According to MACE-MPA-0 (machine-learned potential), Cl_S in AgCu2GaS4 (space group I-42m) (on 1 of 16 sublattice sites) has a substitutional energy of -0.96 eV.
According to r²SCAN, V_Nb[0] in NbMo5Pt2 (space group P-4m2) (relative to the pure elements, supercell of 32 atoms) has a defect formation energy of 2.88 eV.